At the RPBE level, O diffusion along the coincidence interface of Ru(0001) with β-Si3N4(0001) (matched at 25:3 surface cells, rotated by 30°, Si3N4 strained by 2.6% and 2.6%) (remark: the same calculation in r2SCAN missed its lab check; an idealized interface) shows a barrier to interstitial diffusion of O along [2-1-10] of 1.79 eV and a barrier to interstitial diffusion of O along [01-10] of 1.79 eV.